{"formula": "Si₂Cl₆ on α-cristobalite SiO₂(101) with 2.4 trimethylsiloxy and 2.4 OH groups per nm²", "case": "coverage 0.61 per nm², intact", "xc": "r2SCAN+rVV10", "remark": "not checked against measurements; distant slab atoms move, so it may depend on the cell's size; one of several forms of this termination", "adsorbate binding energy E_b (more negative = stronger binding) [eV]": -0.50}